First-principles data

Task: estimate the PBEsol result for germanium-site silver (AgGe) (site 4 of 8) in triclinic ordered GeS0.125Se0.75Te0.125 (P1) (1 of 24 replaced).
Answer: lattice constant a 3.914 Å, lattice constant b 6.969 Å, lattice constant c 13.59 Å, mean distance from the doped site to its 6 nearest neighbours 2.858 Å and change in volume per atom -0.913 %

Task: estimate the r2SCAN+SOC result for indium-site zinc (ZnIn) in tetragonal Ca2Pt3InAl4 (P-4m2) (1 of 4 replaced).
Answer: density of states within about 0.4 eV of the Fermi level 0.446 states/eV per atom

Task: estimate the HSEsol result for silver-site lithium (LiAg) in tetragonal NbPd9Ag2 (P4/mmm) (1 of 4 replaced).
Answer: density of states within about 0.4 eV of the Fermi level 0.515 states/eV per atom

Q: What does HSE06 give for a (11-20) slab of hexagonal BaHfAs2 (P63/mmc) (10.0 Å slab) (remark: doubtful: it includes the strain energy of another functional's geometry)?
A: The surface energy is 0.82 J/m2.

Task: estimate the r²SCAN result for a (100) slab of tetragonal GaAl2P2Sb (I-4m2) (10.0 Å slab).
Answer: electron affinity 4.38 eV

Task: estimate the r²SCAN result for iron-site platinum (PtFe) (14-fold site) in tetragonal Fe4Al3B2 (P4/mmm) (1 of 16 replaced).
Answer: lattice constant a 8.082 Å, lattice constant c 2.772 Å, mean distance from the doped site to its 2 nearest neighbours 2.155 Å and change in volume per atom 1.825 %

Task: estimate the PBEsol result for iridium-site lithium (Li_Ir) in A15 V3Ir (1 of 8 replaced).
Answer: substitution energy 3.78 eV

Q: What does r²SCAN give for a (100) slab of tetragonal Cs2PdHgCl6 (I4/mmm) (11.1 Å slab)?
A: The surface energy is 0.20 J/m2.

Q: What does MACE-MPA-0 (machine-learned potential) give for tetragonal Ce2Pd2In (P4/mbm)?
A: The volume is 23.5 Å³/atom.

Q: What does HSE06 give for rhombohedral MoW3Cr9 (R3m)?
A: The volume is 12.7 Å³/atom.

Task: estimate the HSE06 result for tetragonal BaMnRhP2 (I-4m2).
Answer: density of states within about 0.2 eV of the Fermi level 0.345 states/eV per atom

Task: estimate the LDA result for S substituting for Te in Sc5SbTe4 (I4/m) (1 in 12) (remark: doubtful: it includes the strain energy of another functional's geometry).
Answer: substitution energy -1.99 eV

Task: estimate the HSE06 result for a (001) slab of YFeO3 orthoferrite (5.1 Å slab) (remark: doubtful: the run may have ended in a false, metastable or unconverged electronic or spin state).
Answer: largest spin moment on one atom 2.643 μB

Measurements on undoped Mg2SiO4 (forsterite, Pnma) find a band gap of 8.7 eV (300 K, normal-incidence specular reflectance).
Task: estimate the AM05+U result for silicon-site palladium (PdSi) in cubic Mg2SiO4 (Fd-3m) (1 of 8 replaced).
Answer: calculated widest gap near the Fermi level 3.487 eV and calculated gap between filled and empty levels 0.000 eV

Task: estimate the HSE06 result for SrH2F4 (Fddd).
Answer: lattice constant a 5.732 Å, lattice constant b 10.69 Å, lattice constant c 11.53 Å, density 3.116 g/cm³, mean distance to the nearest neighbour 1.332 Å and mean distance from Sr to its 8 nearest neighbours 2.520 Å

Task: estimate the PET-OMAD-S (machine-learned potential) result for tetragonal HfPdZn4 (P4/mmm).
Answer: elastic constant C44 74.49 GPa and Poisson's ratio (Hill average) 0.359

Q: What does r²SCAN give for the (11-20) surface of LaHfGe3 (P63/mmc) (9.6 Å film)?
A: The density of states within about 0.2 eV of the Fermi level is 0.385 states/eV per atom.

Task: estimate the r²SCAN result for neutral antisite iron on the platinum sublattice (FePt) (next to 4 Fe and 8 Pt) in triclinic Fe4Pt5Ni4 (P-1) (26-atom simulation cell, with respect to the elemental phases).
Answer: defect formation energy 0.18 eV

Q: What does MACE-MPA-0 (machine-learned potential) give for tetragonal Pd3CuGa2 (P4/mmm)?
A: The volume is 14.5 Å³/atom.

Task: estimate the DD-r2SCANH result for a neutral sulfur vacancy (VS) (site 3 of 3) in orthorhombic Ba2HgS3 (Pnma) (48-atom supercell).
Answer: calculated widest gap near the Fermi level 2.561 eV and calculated gap between filled and empty levels 2.561 eV

Task: estimate the HSE06 result for a (100) slab of orthorhombic Rb2MgHF3 (Immm) (6.1 Å slab).
Answer: electron affinity 0.76 eV

Task: estimate the PBEsol result for ruthenium-site silver (AgRu) (next to 6 Sc and 2 Sn) in trigonal Sc2Ru3Sn (P-3m1) (1 of 18 replaced) (remark: doubtful).
Answer: substitution energy 0.19 eV

Q: What does BEEF-vdW give for PdAu3Al4 (Cc)?
A: The volume is 17.4 Å³/atom.

Task: estimate the BEEF-vdW result for Ni6CoPt (P-6m2).
Answer: volume 11.8 Å³/atom

Q: What does r²SCAN give for the (110) surface of Zr2Ni2GeSb (I-42d) (6.3 Å film)?
A: The work function is 4.14 eV.

Task: estimate the LDA result for Sc3CoAl3Sn2 (P-62m).
Answer: density of states within about 0.2 eV of the Fermi level 0.386 states/eV per atom

Task: estimate the PBEsol result for orthorhombic Rh2B (Pnnm).
Answer: energy of formation -0.26 eV/atom

Q: What does HSE06 give for a neutral gallium vacancy (VGa) (5-fold site) in tetragonal BaPt2Ga2 (P4/nmm) (30-atom simulation cell, with respect to the elemental phases) (remark: doubtful: it includes the strain energy of another functional's geometry)?
A: The defect formation energy is 1.64 eV.

Q: What does r²SCAN give for a (11-20) slab of trigonal PdNiIn3 (P-3m1) (4.4 Å slab)?
A: The mean distance to the nearest neighbour is 2.670 Å, the distance between the film's outermost nuclei is 2.718 Å and the shortest distance between two atoms is 2.575 Å.

Task: estimate the PET-OMat-S (machine-learned potential) result for tetragonal Ti2CoZn (P4/mmm).
Answer: lowest optical phonon at the zone centre (negative if imaginary) 116.9 cm⁻¹

Task: estimate the HISS result for perovskite CaMoO3.
Answer: density of states within about 0.4 eV of the Fermi level 0.203 states/eV per atom

Task: estimate the PBEsol result for a (110) slab of orthorhombic BaAg2SiSe2Te2 (Fmm2) (7.3 Å slab).
Answer: surface energy 0.22 J/m2